DFT results

DFT (r2SCAN) predicts that Ba<sub>2</sub>AgZn<sub>2</sub>Al in Ibam has an average Bader volume of Ba of 34.6 Å^3, an average Bader volume of Ag of 23.8 Å^3, an average Bader volume of Zn of 30.7 Å^3 and an average Bader volume of Al of 18.6 Å^3.
DFT (r2SCAN) gives Fe3Pt in Fm-3m an average Bader volume of Fe of 10.9 Å^3 and an average Bader volume of Pt of 19.3 Å^3.
DFT (r2SCAN) gives L12 ZrPt<sub>3</sub> in Pm-3m an average Bader volume of Zr of 11.5 Å^3 and an average Bader volume of Pt of 17.9 Å^3.
DFT (r2SCAN) gives MgRhAu in Cm an average Bader volume of Mg of 5.3 Å^3, an average Bader volume of Rh of 20.8 Å^3 and an average Bader volume of Au of 21.2 Å^3.
DFT (r2SCAN) predicts that MoPt5Zn4 in P4/mmm has an average Bader volume of Mo of 13.0 Å^3, an average Bader volume of Pt of 17.9 Å^3 and an average Bader volume of Zn of 10.2 Å^3.
DFT (r2SCAN) predicts that Ca<sub>5</sub>Ag<sub>4</sub> in P2<sub>1</sub>/c has an average Bader volume of Ca of 16.6 Å^3 and an average Bader volume of Ag of 42.2 Å^3.
r2SCAN+rVV10 gives Sr<sub>6</sub>PtSb<sub>2</sub> in P-62m an average Bader volume of Sr of 23.5 Å^3, an average Bader volume of Pt of 58.6 Å^3 and an average Bader volume of Sb of 56.7 Å^3.
DFT (r2SCAN) gives Rb<sub>2</sub>Ni<sub>3</sub>S<sub>4</sub> in P6<sub>3</sub>/mmc an average Bader volume of Rb of 29.0 Å^3, an average Bader volume of Ni of 13.7 Å^3 and an average Bader volume of S of 27.4 Å^3.